Crystal  System  Theory  Remark  Result
amorphous HfO2 on amorphous SiO2  Si atom (bonded to 3 O at 1.59 to 1.61 Å and 1 F at 1.63 Å; bonded to the added F; 1.3 Å into the amorphous SiO2 from the interface) at an O vacancy with added 2 F (charge 0; 0.5 Å into the amorphous HfO2 from the interface) in a stack  r2SCAN ΔSCF on HSE06 geometries  atoms' shifts narrowly missed their lab check; one small model of the interface; includes a wider rearrangement of the stack; the frozen core made Si's shifts 12% too large in test molecules  core-level Si 2p binding-energy shift (relative to the mean line inside the amorphous SiO2 without the defect) 0.89 eV
NiCl2(10-14) surface with one added formula unit of NiCl2  reaction NiI2* → NiI2(g) at the added Ni atom (originally bonded to 4 Cl), 1.44 nm² surface cell  RPBE//r2SCAN+rVV10  not checked against measurements; a lower magnetic state may exist  desorption energy of the etch product 0.08 eV